Crystal; Symmetry; Case; Method; Result; experimental value
InSiHS; P21/m; -; r2SCAN+rVV10; volume 24 Å³/atom; -
intermetallic Ta2WRe; Fm-3m; -; r2SCAN; formation energy -0.3 eV/atom; -
PbSeO4; I41/a; temperature: 300; Boltzmann equation in PET-MAD, on a structure that the potential relaxed and DFT didn't; "share of the lattice thermal conductivity that is tunnelling between modes at 300 K by the Boltzmann equation in a learned potential 20 %; share of the heat-carrying phonons' scattering that is by four-phonon collisions at 300 K by the Boltzmann equation in a learned potential 15 %; free path beyond which half of the heat is carried at 300 K by the Boltzmann equation in a learned potential 4.7 nm"; -
TlSbP2Se6; P21; -; r2SCAN+rVV10; formation energy -0.2 eV/atom; -
CuThNTe; P4/nmm; -; r2SCAN; net magnetic moment 0.0 μB/atom; -
α-AgSbS2; C2/c; -; HSE06; formation energy -0.3 eV/atom; AgSbS2 (phase not stated): formation enthalpy = -103 kJ/mol (298 K, EMF)
intermetallic ThPa3Co4Sn4; I-42m; -; PBEsol; formation energy -0.4 eV/atom; -
KH2AsO4; Fdd2; -; r2SCAN+rVV10; formation energy -1.5 eV/atom; KH2AsO4 (I-42d): formation enthalpy = -1.5296 eV/atom (298 K)
PdAs (palladium arsenide); P63/mmc; -; PBEsol; net magnetic moment 0.0 μB/atom; -
RbKSe (rubidium potassium selenide); P-62m; -; a learned potential, on a structure that the potential relaxed and DFT didn't; "volume by a learned potential, on a structure that it relaxed and DFT didn't 35.43 Å³ per atom; formation energy by a learned potential, on a structure that it relaxed and DFT didn't -1.203 eV per atom; energy above rivals by a learned potential, on a structure that it relaxed and DFT didn't 68 meV per atom"; -
intermetallic Ac2RuZn; Amm2; -; r2SCAN; formation energy -0.2 eV/atom; -
Rb2ZrSnTe4; C2/c; -; TASK; calculated excess of the least direct gap over the band gap in TASK 0.12 eV; -
SrInGaTe4; I-4; -; HSE06; "calculated least direct gap 2.04 eV; density 5.19 g/cm³"; -
RaSrSb (radium strontium antimonide); I4/mmm; -; r2SCAN+rVV10; formation energy -1.0 eV/atom; -
Tc2H (technetium hydride); P-31m; -; time-dependent LDA; main peak of electron energy loss by TDDFT 28.3 eV; -
intermetallic MgRh4Al3; P4/mmm; -; phonons alone in r2SCAN, at 300 K; mean free path of electrons at 300 K in r2SCAN 72.9 nm; -
AlPBr4Cl4; P-4m2; -; r2SCAN+D4; density 2.88 g/cm³; -
FeMo2S4 (iron molybdenum sulfide); C2/c; -; r2SCAN; formation energy -0.8 eV/atom; -
intermetallic Au2GaAl3; I-42d; -; r2SCAN, from the optical spectrum; plasma energy of the free electrons 7.52 eV; -
Sr5Mg6Hg4P10 (strontium magnesium mercury phosphide); C2/m; -; DD-r2SCANH with spin-orbit coupling; excess of the least direct gap over the band gap by DD-r2SCANH 0.02 eV; -
AgCuTeBr6; R3; -; r2SCAN+D4; volume 29 Å³/atom; -
intermetallic SrPtZn; Pnma; -; r2SCAN; "density 8.86 g/cm³; energy above competing phases 6 meV/atom; cohesive energy 3.75 eV/atom; states at Fermi level 0.30 per eV per atom"; -
SrAlSi (strontium aluminum silicide); P-6m2; -; r2SCAN; volume 25 Å³/atom; -
Cs2SbI5; P4/mmm; -; r2SCAN; formation energy -1.1 eV/atom; -
TaGe2 (tantalum germanide); Cmcm; -; r2SCAN+rVV10; formation energy 0.0 eV/atom; -
In3SBr7; P3m1; -; r2SCAN+rVV10; "density-of-states mass of the electrons 0.31 mₑ; electron mass in the lightest direction 0.29 mₑ; electron mass in the heaviest direction 0.40 mₑ; electrons' distance to the next band at their edge 0.44 eV; density-of-states mass of the holes 13.15 mₑ; hole mass in the lightest direction 2.71 mₑ"; -
Ba3SnO (barium tin oxide); P63/m; -; PBEsol, quasi-harmonic to first order; "mean linear thermal expansion at 300 K by PBEsol 14.8 10⁻⁶/K; mean linear thermal expansion from 300 to 1000 K by PBEsol 15.0 10⁻⁶/K; mean Grüneisen parameter at 300 K by PBEsol 0.99; thermal pressure coefficient at 300 K by PBEsol 1.26 MPa/K"; -
Na3NbO4; R3m; -; r2SCAN; formation energy -2.3 eV/atom; -
BiSeBr; Pmmn; -; r2SCAN+rVV10; volume 32 Å³/atom; -
Ni3CoO6 (nickel cobalt oxide); R3; -; PBEsol, harmonic; "lowest optical phonon at Γ (negative if imaginary) by PBEsol 199 cm⁻¹; highest phonon at Γ without the LO shift by PBEsol 617 cm⁻¹; lowest phonon among the waves that double the cell (negative if imaginary) by PBEsol 135 cm⁻¹; most imaginary phonon (negative, or 0 if there is none) by PBEsol 0 cm⁻¹; top of the phonon spectrum by PBEsol 617 cm⁻¹; mean phonon frequency by PBEsol 397 cm⁻¹"; -
PdAg2H2 (palladium silver hydride); P-3m1; -; r2SCAN; formation energy 0.0 eV/atom; -
TlGaS3; Cmc21; -; r2SCAN+rVV10, averaged at 300 K; mean hole mass 1.15 mₑ; -